First-principles data

Task: estimate the r²SCAN+rVV10 result for Ta(110) with Pd in a quarter of its top layer (remark: the added element's arrangement is assumed).
Answer: electron work function 4.55 eV